DFT results

GGA-PBEsol predicts that In2TeS [Pmn21] (remark: doubtful: the cell and its end members may not have kept one structure) has a ΔE_mix vs. Pnnm InS and Pnnm InTe of 37.92 meV/atom.